First-principles data

formula; system; theory; strain-induced change in total energy [meV per atom]; average in-plane stress (σxx + σyy)/2 (tensile > 0) [GPa]
AuCu3-type LaPb₃; under biaxial strain of +2% in the (001) plane, other dimensions fixed; PET-OMAD-S (machine-learned potential); 6.271; 1.624